First-principles data

| Compound | Symmetry | Case | Method | Result | experiment |
|---|---|---|---|---|---|
| CuIn5Se4S4 | C2 | (100) surface | r²SCAN | E_vac − E_VBM 5.6 eV | - |
| Ga2Cu2TeSe3 | C2 | - | Boltzmann equation in r²SCAN | off-diagonal fraction κOD/κL at 300 K (BTE, r2SCAN) 1.49 %; κL anisotropy (max/min) at 300 K from the r²SCAN phonon BTE 1.18; lowest principal lattice thermal conductivity at 300 K from the phonon Boltzmann equation with r2SCAN force constants 6.51 W m-1 K-1; ⟨Γ/ω⟩ (phonon BTE, r2SCAN, 300 K) 1.69 %; lattice thermal conductivity (κxx + κyy + κzz)/3 at 300 K (r2SCAN, BTE) 7.07 W m-1 K-1 | - |
| CdMgGe2P4 | I-4 | - | Boltzmann equation in r²SCAN+rVV10 | off-diagonal fraction κOD/κL at 300 K (BTE, r2SCAN) 0.54 %; κL,max/κL,min (r2SCAN+vdW, 300 K) 1.09; minimum over directions of the lattice thermal conductivity (LTC) at 300 K using r²SCAN with a dispersion correction 12.7 W m-1 K-1; mean fractional phonon linewidth ⟨Γ/ω⟩ at T = 300 K from vdW-corrected r²SCAN 0.7 %; lattice thermal conductivity (κxx + κyy + κzz)/3 at 300 K (r2SCAN, BTE) 13.47 W m-1 K-1 | - |
| AgCN | R3m | (41-50) surface | r²SCAN+rVV10 | surface energy γ 0.2 J m⁻² | - |
| Zn2MgS3 | Cmc2_1 | - | r²SCAN | bulk modulus B0 71 GPa | - |
| InAl2P3 | Cc | - | r²SCAN+rVV10 | net magnetic moment μ 0.0 μ_B/atom | - |
| hexagonal La2O2S | - | - | r²SCAN | crystallographic density Dx 5.72 g/cc; decomposition energy ΔEd (compound minus competing phases) -121 meV atom⁻¹; cohesion energy 6.75 eV per atom | density = 5730 kg/m³, or 5.73 g/cm³ |
| Sc3BiTe2 | R-3m | (01-18)-oriented surface | r²SCAN | workfunction 3.4 eV | - |